B substituting for Si in plane 3 (site 2, 4 Si neighbors) at the a-Ti₀.₅₀Si₀.₅₀/Si interface, sample 26
functional: HSE06 + spin-orbit coupling
segregation energy from the bulk: -1.03 eV
shift of the electron barrier: 0.376 eV

Ga dopant occupying Si site 1 in layer 3 of an amorphous Ti₀.₅₀(Si,Ge)0.50 contact to Si₀.₅Ge₀.₅ (3 Ge and 1 Si nearest neighbors, sample 4)
functional: r2SCAN (VASP, relaxed, force limit: 0.01)
segregation energy from the bulk: -0.57 eV
shift of the electron barrier: 0.306 eV
volume added by the dopant: -1.83 Å³

B-for-Ge substitution at plane 4, site 3 (1 Ge + 3 Si coordination) in a-Ti₀.₅₀(Si,Ge)0.50-on-Si₀.₅Ge₀.₅ contact sample 6
functional: r2SCAN (VASP, relaxed)
segregation energy from the bulk: -0.194 eV
shift of the electron barrier: 0.564 eV
volume added by the dopant: -15.9 Å³

S_Ge in the amorphous layer of the a-Ti₀.₅₀(Si,Ge)0.50/Si₀.₅Ge₀.₅ contact (sample 1, site 6, neighbors: 3 Ti + 4 Ge)
functional: r2SCAN (VASP, relaxed)
segregation energy from the bulk: -2.09 eV
shift of the electron barrier: 0.164 eV
volume added by the dopant: 3.71 Å³